RPBE run on Ti substituting for Co at the Σ3 (112)[1-10] symmetric tilt grain boundary in fluorite CoSi2, 0.96 solute atoms per nm² (remark: not checked against measurements) finished: ΔE_seg, most stable site, referenced to the like site in bulk CoSi2 (negative for binding) = -0.52 eV